Calculated properties

TiCoPd3Si10 (R3m) | AM05 | DOS near E$_F$ (about ±0.4 eV) 0.417 states/eV per atom
Ni | PW91 | magnetization M 0.65 μB/atom [lab value: saturation moment per atom 0.62 μB (ground state)]
Ba$_8$FeRh$_4$ (Pm$\bar{3}$m) | DFT-PBE | formation enthalpy 0.08 eV/atom
BaCaHf$_2$O$_6$ (Amm2) | DFT-r2SCAN (remark: doubtful) | directional harmonic mean hole mass ⟨1/m$_h$*⟩⁻¹ 1.883 m_e
AlNbO$_4$ (Cmmm), (010) plane strained biaxially by +0.8% | GW (G0W0 from PBE) | calculated bandgap 2.90 eV
γ′-Co$_3$Ta | PET-OMAD-S (machine-learned potential) | G$_{VRH}$ 146.8 GPa | Hill-averaged Young's modulus 368.2 GPa | elastic stiffness constant C$_{11}$ 381.2 GPa | elastic stiffness constant C$_{12}$ 184.2 GPa | elastic stiffness constant C$_{44}$ 191.8 GPa | Poisson's ratio (Hill) 0.254
Hf$_3$Se$_5$Te, 2D slab, ε = +1.6% along the shortest lattice translation, zero transverse strain | HSE06@PBE | valence band maximum below the vacuum level 5.75 eV
Al$_2$NP (R3m), +1% axial strain in the [1$\bar{1}$00] direction | PET-OMAD-S (machine-learned potential) | lowest zone-centre optic mode frequency (negative when imaginary) 149.8 cm^-1